First-principles data

- tetragonal Hf4NbN4 (hafnium niobium nitride) in I4/m: HSE06 (remark: doubtful: it includes the strain energy of another functional's geometry) formation energy -1.56 eV/atom